First-principles data

Q: What does r2SCAN+D3(BJ) give for Zn substituting for B in Li3ScB2O6 (space group P21/c) (1 in 8)?
A: The total magnetic moment per cell is 1 Bohr magnetons and the largest on-site spin moment is 0.344 Bohr magnetons.

Task: estimate the DFT-PBEsol result for Au substituting for Ni (next to 4 C) in CsNiC2N2Cl (space group I4/mmm) (1 in 4) (remark: doubtful).
Answer: total magnetic moment per cell 3.001 Bohr magnetons

Task: estimate the DFT (r2SCAN) result for a neutral vacancy on the La sublattice (VLa) in LaTaN2O (space group #57) (periodic cell with 40 atoms).
Answer: total magnetic moment per cell 3 Bohr magnetons and largest on-site spin moment 0.370 Bohr magnetons

Task: estimate the DFT (r2SCAN) result for Eu at the K position (EuK) in KTlCl2 (space group #160) (site fraction 1/7).
Answer: total magnetic moment per cell 8 Bohr magnetons and largest on-site spin moment 6.905 Bohr magnetons

Q: What does r2SCAN+rVV10 give for P at the Se position (PSe) (site 4 of 4) in SnSSe (space group #156) (8.33% P-doped) (remark: doubtful: the moment doesn't fit the electron count, so bands are partly filled on this k-mesh)?
A: The total magnetic moment per cell is 0.750 Bohr magnetons and the largest on-site spin moment is 0.116 Bohr magnetons.

Task: estimate the hybrid DFT (HSE06) result for a neutral vacancy on the K sublattice (VK) in KNaS (space group #129) (periodic cell with 24 atoms).
Answer: total magnetic moment per cell 1 Bohr magnetons

Q: What does r2SCAN+rVV10 give for Au at the Pd position (AuPd) in PdSiS3 (space group #12) (site fraction 1/6)?
A: The total magnetic moment per cell is 1 Bohr magnetons and the largest on-site spin moment is 0.313 Bohr magnetons.

Q: What does hybrid DFT (HSE06) give for neutral antisite vanadium on the Ti sublattice in VTiTaO6 (space group #102) (periodic cell with 36 atoms)?
A: The total magnetic moment per cell is 9 Bohr magnetons and the largest on-site spin moment is 1.636 Bohr magnetons.

Q: What does DFT (LDA) give for Ge at the Ga position (GeGa) (site 3 of 4) in Ga4TeSe3 (space group #31) (site fraction 1/16) (remark: doubtful)?
A: The total magnetic moment per cell is 0.183 Bohr magnetons and the largest on-site spin moment is 0.021 Bohr magnetons.

Task: estimate the DFT-PBEsol result for N at the O position (NO) (next to 1 Ge, 1 Hf and 1 Si) in HfGeSi2O8 (space group #35) (site fraction 1/16).
Answer: total magnetic moment per cell 1 Bohr magnetons and largest on-site spin moment 0.539 Bohr magnetons

Q: What does r2SCAN+rVV10 give for a neutral vacancy on the Se sublattice (v_Se) (site 2 of 4) in MoVPt2Se8 (space group #3) (periodic cell with 24 atoms)?
A: The total magnetic moment per cell is 0.000 Bohr magnetons and the largest on-site spin moment is 1.204 Bohr magnetons.

Q: What does DFT (LDA) give for Au at the Sn position (AuSn) in LiNbO3-type ZnSnO3 (space group #161) (site fraction 1/8)?
A: The total magnetic moment per cell is 0.998 Bohr magnetons and the largest on-site spin moment is 0.392 Bohr magnetons.

Q: What does hybrid DFT (HSE06) give for Mo substituting for Ta in Ba2LuTaO6 (space group Fm-3m) (1 in 4)?
A: The total magnetic moment per cell is 1 Bohr magnetons and the largest on-site spin moment is 0.810 Bohr magnetons.

Task: estimate the DFT-PBEsol result for Ta substituting for V (site 2 of 2) in V4MnIr5 (space group P4/mmm) (12.5% Ta) (remark: doubtful).
Answer: total magnetic moment per cell 2.773 Bohr magnetons and largest on-site spin moment 1.478 Bohr magnetons

Task: estimate the DFT (r2SCAN) result for W at the Ca position (WCa) in scheelite-type CaMoO4 (space group #88) (site fraction 1/4) (remark: doubtful).
Answer: total magnetic moment per cell 2 Bohr magnetons and largest on-site spin moment 0.831 Bohr magnetons

Q: What does optB88-vdW give for Na at the Si position (NaSi) (site 2 of 3) in orthorhombic BaSi2 (space group #62) (site fraction 1/16)?
A: The total magnetic moment per cell is 0.992 Bohr magnetons and the largest on-site spin moment is 0.308 Bohr magnetons.

Task: estimate the hybrid DFT (HSE06) result for Si at the Al position (SiAl) in Cr5Al (space group #65) (site fraction 1/4) (remark: doubtful: the moment doesn't fit the electron count, so bands are partly filled on this k-mesh).
Answer: total magnetic moment per cell 12.25 Bohr magnetons and largest on-site spin moment 3.206 Bohr magnetons

Q: What does DFT-PBEsol give for a neutral vacancy on the Rb sublattice (VRb) in RbTbS2 (space group #166) (periodic cell with 28 atoms)?
A: The total magnetic moment per cell is 43 Bohr magnetons and the largest on-site spin moment is 5.933 Bohr magnetons.

Task: estimate the DFT (LDA) result for In at the Cd position (InCd) in Rb2CdZnF6 (space group #225) (site fraction 1/4) (remark: doubtful).
Answer: total magnetic moment per cell 0.381 Bohr magnetons and largest on-site spin moment 0.142 Bohr magnetons

Task: estimate the r2SCAN+rVV10 result for In substituting for Cu (site 2 of 3) in γ-CuMoO4 (space group P-1) (1 in 6).
Answer: total magnetic moment per cell 4 Bohr magnetons and largest on-site spin moment 0.620 Bohr magnetons

Q: What does DFT-PBEsol give for a neutral vacancy on the O sublattice (v_O) (site 1 of 4) in VP2O7 (space group #1) (periodic cell with 40 atoms) (remark: doubtful: it relaxed to a cell whose proportions differ from the given one's by over 8%)?
A: The total magnetic moment per cell is 6 Bohr magnetons and the largest on-site spin moment is 1.470 Bohr magnetons.

Q: What does HLE17 give for C substituting for N (4-fold site) in Ca2VN3 (space group Cmc21) (1 in 18)?
A: The total magnetic moment per cell is 1.001 Bohr magnetons and the largest on-site spin moment is 0.396 Bohr magnetons.

Task: estimate the DFT (LDA) result for Hg at the Ga position (HgGa) (3-fold site) in FeGa3 (space group #136) (site fraction 1/24).
Answer: total magnetic moment per cell 0.979 Bohr magnetons and largest on-site spin moment 0.556 Bohr magnetons

Q: What does hybrid DFT (HSE06) give for Re substituting for Zr in 1T-ZrTe2 (space group P-3m1) (1 in 9) (remark: doubtful)?
A: The total magnetic moment per cell is 2.596 Bohr magnetons.

Q: What does SOGGA11 give for N substituting for O (site 2 of 4) in Sc3AlO6 (space group Cmc21) (1 in 24)?
A: The total magnetic moment per cell is 1 Bohr magnetons and the largest on-site spin moment is 0.460 Bohr magnetons.

Q: What does DFT-PBEsol give for Se substituting for O (3-fold site) in ZnMn2SnO6 (space group R3) (1 in 24)?
A: The total magnetic moment per cell is 32 Bohr magnetons and the largest on-site spin moment is 3.671 Bohr magnetons.

Task: estimate the optB88-vdW result for a neutral Sc-on-Mg antisite in MgScCrS4 (space group Imma) (28-atom cell).
Answer: total magnetic moment per cell 12.9 Bohr magnetons and largest on-site spin moment 3.194 Bohr magnetons

Task: estimate the rVV10 result for neutral antisite Se on the Ga sublattice (SeGa) (site 3 of 3) in In5Ga3TeSe7 (space group #6) (periodic cell with 32 atoms).
Answer: total magnetic moment per cell 0.969 Bohr magnetons and largest on-site spin moment 0.360 Bohr magnetons

Q: What does HISS give for Hg at the Ga position (HgGa) (site 2 of 2) in Ga6N3P2As (space group #21) (8.33% Hg-doped)?
A: The total magnetic moment per cell is 1 Bohr magnetons and the largest on-site spin moment is 0.213 Bohr magnetons.

Task: estimate the MS-PBEl result for a neutral vacancy on the Ag sublattice (VAg) in Ti2AgAl3 (space group #166) (periodic cell with 24 atoms) (remark: doubtful).
Answer: total magnetic moment per cell 7.985 Bohr magnetons and largest on-site spin moment 0.914 Bohr magnetons

Task: estimate the r2SCAN+D3(BJ)-ATM result for Hf substituting for Al in AgAlTe2 (space group I-42d) (1 in 10).
Answer: total magnetic moment per cell 1 Bohr magnetons and largest on-site spin moment 0.550 Bohr magnetons

Q: What does r2SCAN+rVV10 give for neutral antisite Ga on the Sn sublattice (GaSn) in Fe3GaSn2 (space group #191) (periodic cell with 36 atoms) (remark: doubtful)?
A: The total magnetic moment per cell is 0.000 Bohr magnetons and the largest on-site spin moment is 2.499 Bohr magnetons.